Calculated properties

SnSi15 (tin silicide) (space group P3m1) was studied in TM, where its density of states N(E) averaged over approximately EF ± 0.4 eV equals 0.073 states/eV per atom. Within optB88-vdW, magnesium-site calcium (next to 2 Ir, 5 La, 4 Mg and 1 Rh) in Mg4La2IrRh intermetallic (space group Amm2) (1 in 12) is found to have a density of states N(E) averaged over approximately EF ± 0.4 eV of 0.654 states/eV per atom. Within DFT (PBEsol), a neutral hafnium-on-niobium antisite defect (site 1 of 3) in HfNb5C4 (hafnium niobium carbide) (space group P-1) (30-atom cell) (remark: doubtful: it relaxed to a cell whose proportions differ from the given one's by over 8%) is found to have a density of states N(E) averaged over approximately EF ± 0.4 eV of 0.446 states/eV per atom. Within DFT (LDA), Pd substituting for Sc in rock-salt ScSe (space group Fm-3m) (1 in 16) is found to have a density of states N(E) averaged over approximately EF ± 0.4 eV of 0.613 states/eV per atom.